[HSE06] hydrogen interstitial close to the amorphous Al2O3/amorphous SiO2 interface, 2.1 Å into the amorphous Al2O3 from interface 1, bonded to 1 O at charge +1, bonded to 2 Al at charge -1 (remark: one site in one model; its depth differs with its charge; this method missed its lab check; includes rebonding): mass-weighted distortion ΔQ (+1/-1) = 8.5 amu^½ Å
[LAK] AlNTi2 in P63/mmc, hexagonal (remark: not checked against measurements): ballistic conductance per unit area across the (0001) plane = 0.475 ×10¹⁵ S/m², ballistic conductance per unit area across the (10-10) plane = 0.534 ×10¹⁵ S/m², ballistic conductance per unit area across the (11-20) plane = 0.536 ×10¹⁵ S/m², ballistic conductance per unit area across the (10-11) plane = 0.548 ×10¹⁵ S/m², mean ballistic G/A, averaged over all planes = 0.551 ×10¹⁵ S/m²
[RPBE-D3//r²SCAN+rVV10] AlEt3 adsorbed on bare amorphous InGaZnO4, coverage 0.86 per nm², intact (remark: not checked against measurements; one small patch, and a learned potential made the glass; counts from the monomer, though the vapour can be largely dimers; at best metastable, as a reacted form is lower in r2SCAN+rVV10): adsorption energy E_ads (negative = exothermic) = -2.25 eV
[HSE06] wurtzite OZn, Vac_Zn-H_i pair, charge 0, spin 1/2, about C1 symmetry, nucleus: Zn with 4 O at 1.93 to 2.01 Å, 2.01 Å from the atom with the most spin (remark: the isotropic part lacks core polarization): ⁶⁷Zn isotropic hyperfine interaction A_iso = -18.5 MHz, ⁶⁷Zn anisotropic hyperfine constant b (A∥ = a + 2b) = 2.32 MHz
[a collision-limit estimate on r²SCAN-D4//PBE0-D3(BJ)] gas-phase reaction TeMe(NEt2) → TeMe + NEt2 (remark: not checked against measurements; spin-orbit coupling is treated only roughly): common logarithm of an upper bound on the high-pressure-limit rate constant in s⁻¹ at 200 °C = 3.2, common logarithm of an upper bound on the high-pressure-limit rate constant in s⁻¹ at 300 °C = 6.0, common logarithm of an upper bound on the high-pressure-limit rate constant in s⁻¹ at 400 °C = 7.9
[ωB97M-V/SMD//B3LYP-D4] neutral hydrolysis of the Ta–N bond of TaO(OH)2-NHTaO(OH)2 (a model cluster for the oxidized tantalum nitride surface) in water, 3 further explicit waters, in pure water, hydrolysis (remark: this method missed its lab check; the change with temperature is unreliable; the metal has fewer neighbors than in many solids, so may react far more easily than its film; the metal may hold too few waters; ωB97M-V's barriers on metals are below measured ones; forms with a further bridge, which can be much lower, were left out): Gibbs energy of activation at 80 °C taken as the largest increase from the reactants or any preceding minimum = 43.8 kJ/mol, log10 of the pseudo-first-order Eyring rate constant per bond in s⁻¹ at 80 °C in pure water = 6.4, Gibbs energy of activation at 160 °C taken as the largest increase from the reactants or any preceding minimum = 43.9 kJ/mol, log10 of the pseudo-first-order Eyring rate constant per bond in s⁻¹ at 160 °C in pure water = 7.7
[CCSD(T)//ωB97X-D3(BJ)] the gas-phase dissociative ionization e⁻ + AlH2(OH2) → AlH(OH2) + H⁺ + 2 e⁻ (remark: not checked against measurements; a structure keeps a stray imaginary mode): thermochemical reaction threshold ΔE(0 K) = 15.89 eV
[r²SCAN+rVV10] OH-terminated disordered RuO2 layer on Ru(0001) at 3.8 OH/nm², modelling native ruthenium oxide, reaction OH* + BuPO3H2 → O2P(OH)Bu* + H2O (BuPO3H2 = butylphosphonic acid), 1.57 nm² cell (remark: one patch of a glass that a learned potential made; the path is probably at a poor site): d(Ru–O) of the new bond in the product = 2.01 angstrom